Calculated properties

| compound | space group | system | theory | remark | result |
|---|---|---|---|---|---|
| gaseous Te(NHMe)(NEtMe)⁺ | - | doublet, cation of: (ethylmethylamido)(methylamido)tellurium | ωB97X-D3(BJ) | the ion is at best metastable | shortest Te-N distance (center to ligand) 1.941 Å; longest Te-N distance (center to ligand) 1.982 Å; N-Te-N angle 97 degrees |
| gas-phase oxidative addition Rh(EtCp)(CO) + HBr → RhH(EtCp)Br(CO) | - | - | ωB97X-D3(BJ) | - | Hirshfeld charge on the Rh in the first reactant 0.21 e; Br-H distance (reacting bond in the second reactant) 1.42 Å; Br-H Mayer bond order (reacting bond in the second reactant) 0.99; Hirshfeld charge on the Br in the second reactant -0.10 e |
| amorphous InGaZnO4 generated with a cooling rate of 3 K/ps | - | 24 Ga atoms, quenched, defect-free, sample ID 6 | LAK on r2SCAN geometries | such values missed their lab check; a learned potential made the glass | mean size of the quadrupole coupling C_Q of ⁷¹Ga (over all) 15.8 MHz; mean size of the quadrupole coupling C_Q of ⁷¹Ga (over the 18 bonded to 4 O) 16.4 MHz; mean size of the quadrupole coupling C_Q of ⁷¹Ga (over the 5 bonded to 5 O) 14.2 MHz |
| amorphous gallium zinc oxide with an atomic Ga:Zn ratio of 1:5 | - | O atom (of a hydroxyl; neighbours Zn at 1.99 Å (which has 4 O), Zn at 2.00 Å (5 O), Zn at 2.07 Å (5 O); H at 1.008 Å; 1.01 Å from the defect) at interstitial H (charge +1; as a hydroxyl; nearest metals Zn at 2.4 Å, Zn at 2.5 Å, Zn at 2.5 Å, Zn at 2.6 Å and Zn at 2.8 Å) | DFT-r2SCAN | such values missed their lab check; a learned potential made the glass; includes a lasting rearrangement of the glass | quadrupole coupling C_Q of ¹⁷O -3.81 MHz; field-gradient asymmetry η 0.34 |
| aluminum arsenide | - | Mg interstitial migration, path: the lowest for long-range travel, charge +2 | DFT-PBEsol | not checked against measurements | lowest principal value of the saddle's elastic dipole less the ground state's orientation average (positive if it expands the crystal) -2.0 eV; middle principal value of the saddle's elastic dipole less the ground state's orientation average (positive if it expands the crystal) 2.8 eV; highest principal value of the saddle's elastic dipole less the ground state's orientation average (positive if it expands the crystal) 2.8 eV |
| the reaction MoF5* → MoF4* + F* on Si-terminated tetragonal MoSi2(112) precovered with 14.5 F per nm² | - | 1.24 nm² cell | harmonic transition-state theory on optB88-vdW//rev-vdW-DF2 | the same calculation in rev-vdW-DF2 missed its lab check on clean surfaces' barriers; the layer has a lower arrangement that the search missed; the surface itself rearranges; counts from the reactant's rearranged layer; the top may be too high, as its layer is in a higher form than the reactant's; may include a further rebuilding of the surface; may be too fast, as any rise to the separated fragments isn't counted | log10 of the reaction probability per collision from the gas (300 °C, if the layer doesn't block it) -12.9 |
| amorphous SiO2 with 4.1 OH/nm² | - | band of the antisymmetric deformation of CH3 bonded to N (2 modes per cell) at the reacting site after the step O-H* + (O)2Hf(NEtMe)2* → (O)3Hf(NEtMe)* + HNEtMe (earlier: Hf(NEtMe)4 binds at O-H and loses NEtMe as HNEtMe, then the grafted group loses NEtMe as HNEtMe to another O-H), supercell cross-section 1.5 nm² | DFT-PBEsol | not checked against measurements; one small patch, and a learned potential made the glass; the product may have lower forms; rough, from few k-points | infrared intensity (per cell, summed over both in-plane directions) 18 km/mol |
| Cl-capped Ge(111) (Cl:Ge = 1:1 in the top layer) carrying 14.4 adsorbed O per nm² | - | reaction H2O(g) → O(surface) + H2(g), 1.25 nm^2 surface supercell | r2SCAN+rVV10 | this method missed its lab check on metals; a rebuilt layer, which a real surface needn't reach | mean reaction energy (from zero up to this coverage) 0.05 eV |
| Pd at the Rh Σ11 (113) symmetric tilt GB with [1-10] tilt axis (fcc) | - | area per solute atom of 0.84 nm² | DFT-PBEsol | only its sign in r2SCAN was checked against measurements | Rice-Wang change in the work of separation per solute atom (negative if embrittling) (solute at its most stable site on either fracture surface) -0.49 eV |
| amorphous phase of La2O3 | - | one He atom | r2SCAN+rVV10 | not checked against measurements; a learned potential made the glass; in some cells counted from a lower form of the glass, or a structure isn't fully relaxed | solution energy at the lowest site (from the free gas, negative if bound, median over 5 cells) 0.12 eV; solution energy at the lowest site with zero-point energy (from the free gas, negative if bound, median over 5 cells) 0.16 eV |
| β-Si3N4(0001) with NH2 and NH coverages of 6.0 and 6.0 nm⁻² | - | band of the N-H stretch of weakly hydrogen-bonded NH bonded to two Si (one mode per cell) at the reacting site after the step N-H* + Ru(EtCp)(dmpd) → N-Ru(EtCp)* + Hdmpd (dmpd = 2,4-dimethylpentadienyl), supercell cross-section 1.5 nm² | rev-vdW-DF2 | such values missed their lab check in r2SCAN+rVV10; the product may have lower forms | harmonic wavenumber 3269 cm-1 |
| bcc Mo(001) / Cu-terminated θ-CuAl2(001) junction | - | bottom-to-top order, 4:1 surface-cell match, maximum strain 2.5%, 45° twist between close-packed rows of successive crystals | DFT-PBEsol | the same calculation in r2SCAN missed its lab check; an idealized interface; the two crystals' first layers interlock; a layer is distorted or partly rebuilt; a lower structure may exist | work of adhesion (between the lower Mo and the upper CuAl2) 4.99 J/m² |
| one H2O molecule on freestanding h-BN monolayer with a 13-atom hole formed by removing the three rings about one B, its 9 dangling-bond rim atoms each capped by one H | - | activated complex for permeation | r2SCAN+rVV10 | - | distance of its centre of mass from the sheet's mid-plane 0.62 Å; lateral distance of its centre of mass from the defect's centre 0.46 Å; angle between the line from the molecule's O to the mean of its H and the normal that points away from the sheet 64 degrees; Bader charge of the molecule 0.01 e; shortest distance from the molecule's O to the sheet's H 2.50 Å; longest O-H bond length in the molecule 0.966 Å |
| Al7 Ga1 N8 | Cm, No. 8 | Ag_{Al}, atomically ordered alloy, substitution at the 2a Wyckoff site, 4 neighbouring N atoms, average site–N distance 1.90 Å | DD-RSH-CAM | - | distance from the Ag atom to its nearest neighbour, N (charge +1) 2.15 Å; displacement of the Ag atom from the lattice site (charge +1) 0.01 Å; distance from the Ag atom to its nearest neighbour, N (charge 0) 2.14 Å; displacement of the Ag atom from the lattice site (charge 0) 0.06 Å; distance from the Ag atom to its nearest neighbour, N (charge -1) 2.16 Å; displacement of the Ag atom from the lattice site (charge -1) 0.01 Å |
| NiAl | Pm-3m | Ca migration by the vacancy mechanism, on Al's site, paired with a vacancy of Al | optB86b-vdW on r2SCAN geometries | not checked against measurements; in the lowest pair an atom of Ni has filled the Al vacancy and left its own site empty | solute-vacancy binding energy (positive if they attract) 0.64 eV |
| amorphous TeO2 | - | reaction Te-O + NH3 → Te-NH2 + H-O of one molecule with one Te-O bond, lowest found in a search over such bonds | r2SCAN+rVV10 | this method missed its lab check on reaction energies; a learned potential made the glass | reaction energy (from the free gas and the empty glass, negative if favourable) -0.10 eV |
| the reaction MoCp2Cl2* → MoCp2Cl* + Cl* on Mo(110) precovered with 1.7 (Cp) per nm² | - | 1.75 nm² cell | r2SCAN+rVV10//rev-vdW-DF2 | the same calculation in rev-vdW-DF2 missed its lab check on clean surfaces' barriers; the path may rise further; any barrier to entering the layer is left out; only an estimate, as no saddle converged; further bonds break past the saddle | energy of the transition state relative to the gas-phase reactant -2.43 eV |
| reaction Al(CH3CH(CH2)CH3)(EtCp)* → Al(EtCp)* + CH3CH(CH2)CH3* on Al-terminated Ni2Al3(10-11) | - | - | harmonic transition-state theory on rev-vdW-DF2 | this method missed its lab check on barriers; an adsorbate's ring lies on the surface, and has nearly left its metal | log10 of the forward rate constant in s⁻¹ (200 °C) 6.6; log10 of the forward rate constant in s⁻¹ (300 °C) 7.7; log10 of the forward rate constant in s⁻¹ (400 °C) 8.4 |
| bare monoclinic ZrO2(-111) | - | surface O atom (bonded to 2 Zr, and to B of the adsorbate; level with the adsorbate-free surface's top heavy atom) beside intact adsorbed BF3, coverage 0.75 per nm² | PBEsol ΔSCF on r2SCAN+rVV10 geometries | its lab check passed, but had no case like this | core-level O 1s binding energy (from the vacuum level of the adsorbate-free surface, calibrated to one measured line) 535.97 eV; core-level O 1s binding-energy shift (relative to the substrate's own line) 0.63 eV |
| amorphous indium zinc oxide with an atomic In:Zn ratio of 1:2 | - | O atom (bonded to 2 In and 3 Zn; 3.73 Å from the defect) at two interstitial H from a split H2 (charge 0; as one H on metal and a hydroxyl; the metals nearest to either H are Zn at 1.6 Å, Zn at 2.4 Å, Zn at 2.4 Å, Zn at 2.5 Å and In at 2.6 Å) | LAK on r2SCAN geometries | such values missed their lab check; a learned potential made the glass | quadrupole coupling C_Q of ¹⁷O -1.84 MHz |
| monoclinic hafnium oxide | - | Sn_{Hf}–H_{i} center, spin-polarized, total moment 0 μB at charge state +1 and 1 μB at charge state 0 | DFT-r2SCAN | one charge is never the lowest (negative U); from an extrapolated curve; such values missed their lab check | relaxation energy (charge 0, from the geometry of charge +1) 0.99 eV; Huang Rhys factor (charge 0, from the geometry of charge +1) 21 |
| Al1 C1 Ti2 | P6_3/mmc, No. 194 | fluorine trapped by the carbon vacancy, F in 6-fold Ti coordination | DFT-r2SCAN | rough, from a coarse k-mesh | relaxation volume -3.6 Å³ |
| non-crystalline In–Ga–Zn oxide with [In]:[Ga]:[Zn] = 3:2:1 | - | In atom (bonded to 5 O; to 6 O without the defect; 2.69 Å from the defect) at an O vacancy holding two H (charge +2; as one H on metal and a hydroxyl; the missing O was bonded to 2 In, 1 Ga and 1 Zn; nearest metals Zn at 1.8 Å, Ga at 1.9 Å, In at 2.8 Å, In at 2.8 Å and In at 3.2 Å) | DFT-r2SCAN | such values missed their lab check, which had only other elements; a learned potential made the glass; the sign means little, as η is near 1 | quadrupole coupling C_Q of ¹¹⁵In -151 MHz; field-gradient asymmetry η 0.92 |
| rock-salt MgO with 4 Y for Mg and 2 Mg vacancies per 16 formula units | - | minimum-energy configuration among those sampled, fully optimized, C2 symmetry, a ≤ b ≤ c in pseudocubic notation | DFT-PBEsol | the same calculation in r2SCAN+rVV10 missed its lab check | soft-mode frequency along a 272 cm-1; soft-mode frequency along b 98 cm-1; soft-mode frequency along c 98 cm-1; soft-mode share of the ionic permittivity along a 0.13; soft-mode share of the ionic permittivity along b 0.14; soft-mode share of the ionic permittivity along c 0.14 |
| Ga(C10H12N2O8)(OH)²⁻ (aq) | - | distorted octahedral, singlet, ligand bound by 2 amine N and 3 carboxyl O; ligand, in any protonation state: ethylenediaminetetraacetate | B3LYP-D4/C-PCM with no outer waters | - | O-H bond length of the most positive H 0.967 Å; zero-point energy 660.7 kJ/mol; coordination number of Ga 6 |
| gaseous GeFI3 | - | name: fluorotriiodogermane | binary-encounter-Bethe (BEB) theory on Hartree-Fock orbitals with an ωB97M-V threshold | this method missed its lab check | peak total electron-impact ionization cross section 17.9 Å² |
| gas-phase ligand exchange between TaHF4 and AlH3 to form TaH2F3 and AlH2F | - | - | collision-limit rate theory on CCSD(T)//ωB97X-D3(BJ) | not checked against measurements; no saddle was found, and the real rate may be far lower; the pair may be trapped as a complex | log10 of an upper bound on the rate constant in cm³ molecule⁻¹ s⁻¹ (100 °C, high-pressure limit) -9.4; log10 of an upper bound on the rate constant in cm³ molecule⁻¹ s⁻¹ (200 °C, high-pressure limit) -9.4; log10 of an upper bound on the rate constant in cm³ molecule⁻¹ s⁻¹ (300 °C, high-pressure limit) -9.3; log10 of an upper bound on the rate constant in cm³ molecule⁻¹ s⁻¹ (400 °C, high-pressure limit) -9.3 |
| bare (010)-oriented β-Ga2O3 surface | - | C atom (bonded to O and Mo; one of 5 alike) of intact adsorbed Mo(CO)6, at a coverage of 0.73/nm² | HSE06 ΔSCF on r2SCAN+rVV10 geometries | not checked against measurements; the surface is metastable, as it has a lower form; less sure, as electrons probably drifted into a level that the hole pulls down | core-level C 1s binding-energy shift (relative to C bonded to O and Mo in gaseous hexacarbonylmolybdenum) 0.10 eV |
| WC | P-6m2 | Sb on W's site | RPBE on r2SCAN geometries | not checked against measurements | solution energy (against bulk Sb and bulk W) 6.18 eV |
| HZO | Pc, No. 7 | Sr_{Hf}–V_{O} center, polar orthorhombic phase, Hf and Zr in alternate (001) planes, charge +1, spin 1/2, on the O site with 2 Hf and 1 Zr at a mean 2.11 Å, about C1 symmetry, nucleus: Sr with 7 O at 2.30 to 2.72 Å, part of the defect, 2.65 Å from the atom with the most spin | PBEsol on HSE06 geometries | this charge is never the stable one | quadrupole coupling eQVzz/h of ⁸⁷Sr -114 MHz; net spin on the atom (in its Voronoi cell) 0.008 electrons |
| single Pt adatom on 1L-MoTe2 | - | - | HSE06+D3(BJ)//r2SCAN+rVV10 | the same calculation in r2SCAN+rVV10 missed its lab check on metal adatoms | adsorption energy from the free atom (negative if bound) -3.626 eV |
| single Ir adatom on fluorinated α-Al2O3(0001), with 15.3 bridging F per nm² | - | non-reacted adsorption configuration | DFT-PBEsol | the same calculation in r2SCAN+rVV10 missed its lab check | binding energy against the free atom (positive if bound) 0.05 eV |